Computed values

With rev-vdW-DF2, we obtain for trigonal hafnium ditelluride (HfTe₂) (No. 164) (remark: without LO-TO splitting) an ω_max(Γ) of 170 cm⁻¹.

With rVV10, we obtain for hexagonal GaBP₂ (No. 187) (remark: without LO-TO splitting) an ω_max(Γ) of 587 cm⁻¹.

Calculations on rhombohedral MgB₂SnO₆ (No. 148) with PBE (remark: without LO-TO splitting) yield an ω_max(Γ) of 1203 cm⁻¹.

Calculations on orthorhombic ordered Ge₀.₅Si₀.₅O₂ (No. 65) (uniaxial strain ε = -1.2% along [100]) with PBEsol (remark: without LO-TO splitting) yield an ω_max(Γ) of 884 cm⁻¹.